Calculated properties

Formula	Functional	E_f [eV atom⁻¹]	measured
orthorhombic mercury(II) oxide	PBE+D3(BJ)	-0.33	formation enthalpy = -90.83 kJ/mol (montroydite (red, orthorhombic), 298.15 K)